crystal  symmetry  system  lab value  theory  remark  theoretical Eg [eV]
orthorhombic Cr4N  Cmmm  -  -  DFT (PBEsol)  doubtful: it relaxed to a cell whose proportions differ from the given one's by over 8%  0.0
monoclinic SnIn4O8  C2/m  -  -  DD-RSH-CAM  -  4.1
H  P63/mmc  at 1 GPa  H2 (solid, P63/mmc) at ambient pressure: band gap = 15.0 eV (solid molecular hydrogen)  sX-LDA  -  8.0
ilmenite-type VCuO3  R-3  -  -  PBE0  -  2.4
monoclinic AlSiP  Cm  -  -  HSE06 hybrid DFT  -  1.7
orthorhombic YLaSe3  Fdd2  -  -  DSH  -  2.9
rhombohedral Ga2Sc2YN5  R-3m  -  -  HSE06 hybrid DFT  -  2.0
Cu2ZnSnS4  I-4  +3% uniaxial strain along [001]  -  HSE12s  -  1.7